## Rb13Fe17O32 [No. 82]
HSE06 results
calculated smallest valence-to-conduction band separation at the same k-point: 2.78 eV
crystallographic density Dx: 4.09 g/cm3
signed distance to the hull of all other phases (positive above): 38 meV/atom

## wolframite-type manganese molybdate
r2SCAN results
bulk modulus K: 130 GPa

## LaFeSiH [No. 62]
r2SCAN results
formation energy from the elements: -0.45 eV atom⁻¹

## Ta3Fe6GaSn2 [No. 71]
r2SCAN results
formation energy from the elements: -0.06 eV atom⁻¹

## BaIn2Sb2 [R-3m], (10-11) surface
r2SCAN+rVV10 results
γ_surf: 0.64 J m⁻²

## Ba4CuInBi4 [No. 38]
r2SCAN results
crystallographic density Dx: 6.63 g/cm3
signed distance to the hull of all other phases (positive above): 50 meV/atom
E_coh: 3.23 eV atom⁻¹
electronic density of states at the Fermi level N(EF): 0.01 per eV per atom

## Ti3Mn4Al [No. 229]
PBEsol results
modulus of rigidity (G): 83 GPa
Young's modulus of elasticity: 216 GPa

## TiW2O6 [P21/c]
r2SCAN results
magnetic moment: 0.00 Bohr magnetons per atom

## D019 WCo3(20-21) slab [No. 194]
r2SCAN results
γ_surf: 2.99 J m⁻²

## MgBe2P2 [No. 164]
HSE06 results
calculated bandgap: 1.29 eV

## YAuRu2O6 [P21/c]
r2SCAN results
largest atomic magnetic moment: 1.24 Bohr magnetons
saturation magnetization: 0.00 T
magnitude of the spin polarisation of the Fermi-level density of states: 0.00 %
energy gain of the FM state over the most stable alternative spin configuration: -76 meV per magnetic atom

## TaNF2 [No. 61]
r2SCAN+rVV10 results
calculated smallest valence-to-conduction band separation at the same k-point: 3.07 eV